Simulation summary

Within r²SCAN, BaAcCu4 (space group C2/m) is found to have a bulk modulus of 52 GPa.